When Mo(110) with adsorbed Mo(CH2CHCH2)(CO)2 is calculated with rev-vdW-DF2, the net Bader charge on the adsorbate is -2.50 e, the work function change on adsorption (one adsorbate per 1.12 nm²) is -0.43 eV and the highest harmonic wavenumber of the adsorbate is 3063 cm-1.

We ran rev-vdW-DF2 on Cu(111) with adsorbed CH3C(O)CHC(O)CHO and found that its net Bader charge on the adsorbate is -1.28 e, its work function change on adsorption (one adsorbate per 0.9 nm²) is -0.33 eV and its highest harmonic wavenumber of the adsorbate is 3052 cm-1.

When Ni(111) with adsorbed CH3CHC is calculated with rev-vdW-DF2, the net Bader charge on the adsorbate is -0.37 e, the work function change on adsorption (one adsorbate per 0.85 nm²) is -0.59 eV and the highest harmonic wavenumber of the adsorbate is 3005 cm-1.

We ran rev-vdW-DF2 on SiBrCH3 adsorbed on Si-terminated C49-TiSi2(021) (axes a < c < b) (remark: some starts fell apart, so it may be short-lived) and found that its net Bader charge on the adsorbate is -0.01 e, its work function change on adsorption (one adsorbate per 1.36 nm²) is -0.18 eV and its highest harmonic wavenumber of the adsorbate is 3038 cm-1.

We ran rev-vdW-DF2 on TiF2/γ-TiAl(110) (Al-terminated) and found that its net Bader charge on the adsorbate is -0.74 e, its work function change on adsorption (one adsorbate per 1.37 nm²) is -0.05 eV and its highest harmonic wavenumber of the adsorbate is 499 cm-1.

When Co(0001) with adsorbed CH3C(CH3)N is calculated with rev-vdW-DF2, the net Bader charge on the adsorbate is -0.56 e, the work function change on adsorption (one adsorbate per 0.85 nm²) is -0.92 eV and the highest harmonic wavenumber of the adsorbate is 3008 cm-1.

When SiH2I2 adsorbed on Si-terminated PtSi(011) (axes b < a < c) precovered with 6.3 Cl per nm² (periodic surface cell of 1.58 square nanometres) is calculated with rev-vdW-DF2 (remark: the surface itself rearranges), the net Bader charge on the adsorbate is 0.03 e, the work function change on adsorption is 0.08 eV and the highest harmonic wavenumber of the adsorbate is 2196 cm-1.

We ran r²SCAN+rVV10 on GaMe3 adsorbed on amorphous Al2O3 with 7.2 OH per nm² (coverage 0.90 per nm², intact) (remark: one small patch, and a learned potential made the glass; the surface is metastable, as it has a lower form; a bond of the surface opens) and found that its net Bader charge on the adsorbate is -0.04 e and its vacuum level shift on adsorption is 0.52 eV.

We ran r²SCAN+rVV10 on AlEt3 adsorbed on bare rutile SnO2(110) (non-dissociative adsorption, θ = 0.78 nm⁻²) (remark: the gap nearly closes, so it's sensitive to the cell and method; at best metastable, as a reacted form is lower in r2SCAN+rVV10) and found that its net Bader charge on the adsorbate is 0.92 e, its vacuum level shift on adsorption is -1.76 eV and its magnitude of the adsorbate's Hirshfeld spin moment is 0.96 μB.

We ran r²SCAN+rVV10 on acetone adsorbed on bare Cu2O(111) (coverage 0.81 per nm², intact) and found that its net Bader charge on the adsorbate is 0.03 e and its vacuum level shift on adsorption is -1.21 eV.

We ran rev-vdW-DF2 on CH3N(CH2)CH2CH2N(CH3)CH3 on Al/Co-terminated CoAl(110) and found that its net Bader charge on the adsorbate is -0.51 e, its work function change on adsorption (one adsorbate per 0.91 nm²) is -1.57 eV and its highest harmonic wavenumber of the adsorbate is 3030 cm-1.

When WF6 adsorbed on α-cristobalite SiO2(101) with 2.4 OSiMe3 and 2.4 OH per nm² (coverage 0.61 per nm², intact) is calculated with r²SCAN+rVV10 (remark: one of several forms of this termination), the net Bader charge on the adsorbate is -0.05 e and the vacuum level shift on adsorption is 0.09 eV.

We ran rev-vdW-DF2 on Al(CH3) adsorbed on Al/Sc-terminated Al3Sc(111) precovered with 13.8 Al per nm² (1.16 nm² cell) and found that its net Bader charge on the adsorbate is 0.57 e, its work function change on adsorption is -0.05 eV and its highest harmonic wavenumber of the adsorbate is 3021 cm-1.

We ran rev-vdW-DF2 on CH3C(CH)OH* on Si-terminated CoSi2(111) and found that its net Bader charge on the adsorbate is -0.56 e, its work function change on adsorption (one adsorbate per 1.12 nm²) is -0.69 eV and its highest harmonic wavenumber of the adsorbate is 3180 cm-1.

When the cyclo-CH2CHCHCHCHCH adsorption structure on Ir(211) is calculated with rev-vdW-DF2, the net Bader charge on the adsorbate is -0.12 e, the work function change on adsorption (one adsorbate per 1.09 nm²) is -0.90 eV and the highest harmonic wavenumber of the adsorbate is 3073 cm-1.

We ran r²SCAN+rVV10 on H adatom on a bare RuO2(110) slab (0.85/nm² coverage) (remark: the slab's magnetism is unchecked; the slab's magnetism is probably much exaggerated) and found that its net Bader charge on the adsorbate is 0.59 e, its work function change on adsorption is -0.46 eV and its magnitude of the adsorbate's Hirshfeld spin moment is 0.00 μB.

When NH2 on Si(100)(2×1) with a single OH and a single H on each dimer, the OH groups aligned on one side of the row (non-dissociative adsorption, θ = 0.85 nm⁻²) is calculated with r²SCAN+rVV10 (remark: a self-trapped state could be lower; the gap nearly closes, so it's sensitive to the cell and method; at best metastable, as a reacted form is lower in r2SCAN+rVV10; a bond of the surface opens; some Bader basins are ill defined), the net Bader charge on the adsorbate is -0.77 e.

When SiH on the Ni/Si-terminated NiSi(010) surface (b < a < c setting) is calculated with rev-vdW-DF2, the net Bader charge on the adsorbate is 0.19 e, the work function change on adsorption (one adsorbate per 1.16 nm²) is -0.09 eV and the highest harmonic wavenumber of the adsorbate is 2072 cm-1.

We ran rev-vdW-DF2 on Ru(chd)(CO)3 adsorbed on Ru(0001) precovered with 3.8 NH per nm² (1.59 nm² cell, chd: 1,3-cyclohexadiene) and found that its net Bader charge on the adsorbate is -1.43 e, its work function change on adsorption is -0.25 eV and its highest harmonic wavenumber of the adsorbate is 3101 cm-1.

We ran r²SCAN+rVV10 on SiMe4 adsorbed on fluorinated monoclinic HfO2(001), with 7.6 bridging F per nm² (non-dissociative adsorption, θ = 0.95 nm⁻²) (remark: one of several forms of this termination; the surface is metastable, as it has a lower form) and found that its net Bader charge on the adsorbate is 0.07 e and its vacuum level shift on adsorption is -0.53 eV.

When NEt3 adsorbed on TiN(111), with a full layer of NH in the places of the next N (non-dissociative adsorption, θ = 1.08 nm⁻²) is calculated with r²SCAN+rVV10 (remark: an idealized termination), the net Bader charge on the adsorbate is 0.01 e and the work function change on adsorption is -0.23 eV.

When atomic H adsorbed on β-Si3N4(0001) with 6.0 Cl and 6.0 NH per nm² (0.67/nm² coverage) is calculated with r²SCAN+rVV10, the net Bader charge on the adsorbate is -0.01 e, the vacuum level shift on adsorption is 0.01 eV and the magnitude of the adsorbate's Hirshfeld spin moment is 0.75 μB.

We ran r²SCAN+rVV10 on chlorine adatom on a clean aluminum (111) surface (0.91/nm² coverage) (remark: some Bader basins are ill defined) and found that its net Bader charge on the adsorbate is -0.85 e.

We ran rev-vdW-DF2 on CH3O* on Si-terminated Mo3Si(110) and found that its net Bader charge on the adsorbate is -0.80 e, its work function change on adsorption (one adsorbate per 1.35 nm²) is -0.07 eV and its highest harmonic wavenumber of the adsorbate is 3010 cm-1.